Computed values

gaseous RuI(CO)3, name: tricarbonyliodoruthenium / ωB97M-V//ωB97X-D3(BJ) (remark: not checked against measurements) / first vertical ionization energy: 8.46 eV / adiabatic ionization potential: 7.96 eV
HCOOH* → COOH* + H* on Ru(0001) already carrying 11.8 × 10¹⁴ O adatoms/cm², simulation cell of 1.02 nm² in the surface plane / rev-vdW-DF2 (remark: this method missed its lab check on clean surfaces' barriers) / activation barrier relative to the adsorbed reactant: 1.14 eV / E_TS − E(separately adsorbed products): 0.80 eV / TS energy vs. gas-phase reactant: 0.52 eV / transition-state energy relative to that on the clean surface, both referenced to the gas phase: 1.13 eV
the gas-phase dissociation BMeEt⁻ → BMe + C2H5⁻ / ωB97M-V//ωB97X-D3(BJ) (remark: not checked against measurements) / dissociation energy at 0 K: 3.37 eV
homogeneous gas reaction in which TiF₄ and SiCl₄ swap ligands to yield TiClF₃ and SiCl₃F / transition-state theory with Eckart tunneling on r2SCAN-D4//ωB97X-D3(BJ) (remark: not checked against measurements) / log₁₀ of the rate coefficient in cm³ molecule⁻¹ s⁻¹ at 100 °C in the high-pressure limit: -24.5 / log₁₀ of the rate coefficient in cm³ molecule⁻¹ s⁻¹ at 200 °C in the high-pressure limit: -22.3 / log₁₀ of the rate coefficient in cm³ molecule⁻¹ s⁻¹ at 300 °C in the high-pressure limit: -20.9 / log₁₀ of the rate coefficient in cm³ molecule⁻¹ s⁻¹ at 400 °C in the high-pressure limit: -19.8